Calculated properties

Formula & System & Method & Remark & Result \\
\hline
bare W(110) & reaction Ru(EtCp)(NC4H4) → Ru(EtCp)* + NC4H4* (Ru(EtCp)(NC4H4) = (ethylcyclopentadienyl)(pyrrolyl)ruthenium), 1.13 nm² cell & RPBE//r2SCAN+rVV10 & r2SCAN+rVV10 missed its lab check on barriers; a higher saddle may lie on the way; crowded by its periodic images; the adsorbed molecule has a nearly broken bond & surface reaction barrier starting from the adsorbed state 0.94 eV \\
Al$_{2}$O$_{3}$ (amorphous) & reaction Al-O + NH3 → Al-NH2 + H-O of one molecule with one Al-O bond, bond with the minimum transition-state energy among those sampled & r2SCAN on r2SCAN+rVV10 geometries & barely checked against measurements; a learned potential made the glass; probably about 0.2 eV too low, to judge by coupled cluster on molecules; the search is unsure in glasses with a metal; the molecule may have easier ways to react & reaction barrier measured from the molecule's most stable state beside the bond 0.82 eV \\
beta-Si$_{3}$N$_{4}$ (0001) surface bearing 6.0 NH$_{2}$ and 6.0 NH per nm² & etch step (*N)2(*NH)SiF + H2(g) → (*N)2SiHF···*NH2 (H2 adding across the Si-N back bond (to *NH)), cell area 1.50 nm² & rev-vdW-DF2//r2SCAN+rVV10 & r2SCAN+rVV10 missed its lab check on barriers & E(TS) − E(adsorbed state) 2.62 eV; transition-state energy vs. reactants at infinite separation 2.59 eV; reverse reaction barrier 0.89 eV \\
model SiOCH: methylated a-SiO$_{2}$, 2.8 Si-CH$_{3}$ nm⁻², 1.4 OH nm⁻² & reaction C10H23OSi* + H* → C10H24OSi at a full inhibitor layer of (dimethylamino)dimethyl(octyl)silane (bound by SiMe2(nOct)(NMe2) + H* → SiC10H23* + C2H7N; 0.7 per nm²), supercell area of 1.45 nm² & ωB97M-V//r2SCAN+rVV10 & r2SCAN+rVV10 missed its lab check on layers' densities and losses; crowded by its periodic images; from a constrained structure, not a true saddle; one patch of a glass that a learned potential made; the products lie above the transition state; the saddle may be that of another motion; the slab may have a lower form & activation barrier 5.65 eV \\
H/Si(111) at a coverage of one H on every top-layer Si atom & etch step (*Si)GeH(OH)2 → *Si(OH) + GeH(OH)(g) (GeH(OH) leaving), in-plane cell area of 1.15 nm² & HSE06-D3(BJ)//r2SCAN+rVV10 with a ωB97M-V cluster correction & r2SCAN+rVV10 missed its lab check on barriers & activation energy 1.22 eV; effective activation energy E$_{a}$,eff (largest rise from any state to any subsequent state, desorption included) 1.22 eV \\
bare TiN(100) surface & reaction Hf(NMe2)4 → C8H23HfN4* + H* (by C-H scission, on the surface's metal atoms; Hf(NMe2)4 = tetrakis(dimethylamido)hafnium) at a full inhibitor layer of butanethiol (bound by BuSH → C4H9S* + ½ H2; 5.6 per nm²), less one molecule per cell,, supercell area of 1.78 nm² & rev-vdW-DF2//r2SCAN+rVV10 & not checked against measurements; from a constrained structure, not a true saddle; its electronic state is in doubt; the reference layer relaxed to a lower form & surface reaction barrier starting from the adsorbed state 3.58 eV \\
bare Ru(0001) & reaction Ta(NMe2)5 → Ta(NMe2)4* + NMe2* (Ta(NMe2)5 = pentakis(dimethylamido)tantalum), 1.01 nm² cell & rev-vdW-DF2//r2SCAN+rVV10 & r2SCAN+rVV10 missed its lab check on barriers; crowded by its periodic images & surface reaction barrier starting from the adsorbed state 0.08 eV; E$_{TS}$ − E(separated reactants) -1.60 eV \\
hydroxylated monoclinic HfO2(-111), with 2.3 terminal OH and 2.3 bridging OH per nm² & reaction O-H* + Hf(NMe2)4 → O-Hf(NMe2)3* + HNMe2 (Hf(NMe2)4 = tetrakis(dimethylamido)hafnium), 1.31 nm² cell & r2SCAN+rVV10 & this method missed its lab check on barriers & surface reaction barrier starting from the adsorbed state 0.27 eV; E$_{TS}$ − E(separated reactants) -2.85 eV \\
pristine Rh(111) surface & reaction NMe2* → MeN=CH2* + H* (ligand's decomposition on a metal; following HNMe2 → NMe2* + H), surface supercell of 0.99 nm² & RPBE//r2SCAN+rVV10 & its electronic state is in doubt; r2SCAN+rVV10's magnetism here may be an artefact & activation energy 0.53 eV; E$_{a}$,rev 0.69 eV \\
(0001) surface of AlN with 3/4 of the first-layer aluminum atoms bonded to NH$_{2}$ and 1/4 to NH$_{3}$ & etch step *Al + *NH2 + HCl(g) → *Al-Cl + NH3(g) (HCl turning NH2 into NH3), in-plane cell area of 1.00 nm² & r2SCAN+rVV10 & not checked against measurements; a higher saddle may lie on the way; a lower path may exist; the polar slab has an unscreened field; the saddle covers only a later part of the step; the saddle may be that of another motion & ΔE‡ relative to the initial state of the path 1.32 eV; relative TS energy (separated reactants = 0) 0.35 eV \\
Ti(0001) with 0.8×10¹⁴ I/cm² on its terrace & etch step *TiI2 + *I → TiI3(g) (the Ti is an adatom, and takes I from the terrace), cell area 1.19 nm² & r2SCAN+rVV10 & not checked against measurements; a higher saddle may lie on the way; r2SCAN+rVV10's magnetism here may be an artefact & activation energy 0.08 eV \\
alpha-AlF$_{3}$ (01$\bar{1}$2) slab with one surplus AlF$_{3}$ formula unit on the surface & ligand transfer F* + SiHCl(CH3)2 → H* + SiFCl(CH3)2, which hands H to the added Al atom (originally bonded to 5 F), cell area 1.92 nm² & ωB97M-V//r2SCAN+rVV10 & r2SCAN+rVV10 missed its lab check on barriers; a lower path may exist; the barrier may be largely the molecule's release from another site & E(TS) − E(adsorbed state) 2.03 eV; transition-state energy vs. reactants at infinite separation 0.95 eV; reverse barrier height referenced to the adsorbed products 2.05 eV; E$_{a}$,overall (largest rise from any state to a later one, incl. desorption) 2.03 eV \\
β-ZrF$_{4}$(100) surface & ligand transfer F* + Si(CH3)3(NMe2) → NMe2* + SiF(CH3)3, which hands NMe2 to a top Zr atom (originally bonded to 6 F), cell area 1.54 nm² & HSE06-D3(BJ)//r2SCAN+rVV10 & r2SCAN+rVV10 missed its lab check on barriers; a lower path may exist & E(TS) − E(adsorbed state) 1.39 eV; transition-state energy vs. reactants at infinite separation -0.17 eV; reverse barrier height referenced to the adsorbed products 0.96 eV; E$_{a}$,overall (largest rise from any state to a later one, incl. desorption) 1.39 eV \\
diamond(111), with one H on each top C atom & reaction C-H* + SiMe3(NMe2) → C-SiMe3* + HNMe2 (ligand exchange on a hydrogen-ended surface), 0.88 nm² cell & HSE06-D3(BJ)//r2SCAN+rVV10 & not checked against measurements; a structure isn't fully relaxed & barrier height referenced to the adsorbed state 4.22 eV; saddle-point energy relative to the separated reactants 3.69 eV; E$_{b}$,rev referenced to the adsorbed products 2.74 eV; E$_{a}$,overall incl. desorption (largest energy increase from any state to a later one) 4.22 eV \\
native oxide of tungsten, modeled as amorphous WO$_{3}$ with 4.1 OH per nm² & reaction MoOCl4 → MoOCl3* + Cl*, supercell area of 1.46 nm² & r2SCAN+rVV10 & this method missed its lab check on barriers; one patch of a glass that a learned potential made & surface reaction barrier starting from the adsorbed state 0.67 eV; E$_{TS}$ − E(separated reactants) -0.31 eV \\
4H-SiC(0001):H (1 H per top Si) & etch step (*C)3SiH + CF3(g) → (*C)3Si• + CHF3(g) (CF3• taking H), in-plane cell area of 0.98 nm² & HSE06-D3(BJ)//r2SCAN+rVV10 with a ωB97M-V cluster correction & r2SCAN+rVV10 missed its lab check on barriers; on the hexagonally stacked one of this polytype's two terraces; semilocal DFT tends to lower or remove radicals' barriers & E$_{act}$ (adsorbed reactants → TS) 0.24 eV; relative TS energy (separated reactants = 0) 0.09 eV; reverse activation barrier with respect to the adsorbed final state 0.87 eV; effective activation energy E$_{a}$,eff (largest rise from any state to any subsequent state, desorption included) 0.24 eV \\